Calculated properties

Crystal	Space group	Method	Formation energy [eV per atom]
C8H12N2NiO4S	Pmc21	r²SCAN+rVV10	-0.4